First-principles data

Calculations on monoclinic HgAg2GeTe2S2 (C2) with a fit to the RPA's screening (on r²SCAN's bands) yield an inverse range of the screening of 1.19 Å⁻¹. Calculations on a (001)-oriented surface of monoclinic YLa4Te7 (C2/m) with DFT (r2SCAN) yield an adsorption energy of whole H2O in r2SCAN of -0.98 eV. Calculations on the (105) surface of Cu3TaTe4 (I-42m) with r²SCAN+rVV10 yield a surface energy of 0.28 J/m². With r²SCAN+rVV10, we obtain for rhombohedral GeSb2Se4 (R3m) a volume of 25.9 Å³ per atom. Calculations on triclinic VIn7Se20 (P1) with r²SCAN+rVV10 yield a shear modulus of 11 GPa and a Young's modulus of 27 GPa. Calculations on orthorhombic Ga3Pd5 (Pbam) with DFT (r2SCAN) yield a net magnetic moment of 0.00 μB per atom. Calculations on CaTi(BO3)2 (R-3) with DFT (r2SCAN) yield a calculated band gap of 3.56 eV. With HSE06, as a correction to r²SCAN+rVV10, we obtain for a (0001)-oriented surface of trigonal Zn2MgN2 (P-3m1) an ionisation energy by HSE06 of 3.97 eV and an electron affinity by HSE06 at the most stable face of 2.29 eV. With DFT (r2SCAN), we obtain for C15 Zn2Zr a bulk modulus of 113 GPa. Calculations on orthorhombic VTlO3 (Pbcm) with r²SCAN+rVV10 yield a depth of the self-trapped hole's level of 1.93 eV and a hole self-trapping energy of 0.745 eV. Calculations on orthorhombic MgY4S2 (Cmcm) with r²SCAN+rVV10 (remark: the magnetic order is undecided) yield a largest atomic moment of 0.05 μB, a magnetisation of 0.03 T and a size of the spin polarisation at Fermi level of 1 %. With r²SCAN+rVV10, we obtain for a (210)-oriented surface of ferroelectric orthorhombic ZrO2 a surface energy of 1.69 J/m². Experiment gives ZrO2 (monoclinic, P21/c) a mean surface energy of 2.9 J/m² (surface enthalpy, hydrated surface, averaged over facets, calorimetry on nanoparticles). Calculations on stannite CdAg2GeSe4 (I-42m) with HSE06+D3 yield a volume of 25.4 Å³ per atom. Calculations on the (11-20) surface of Ba4CoO6 (R-3c) (no spin) with r²SCAN+rVV10 yield a surface energy of 0.88 J/m². Calculations on orthorhombic ZnDyCsO3 (Cmcm) with hybrid DFT (HSE06) yield a density of 6.19 g/cm³ and an energy above competing phases of 24 meV/atom. Calculations on RuIn3 (P42/mnm) with r²SCAN+rVV10 yield a net magnetic moment of 0.00 μB per atom.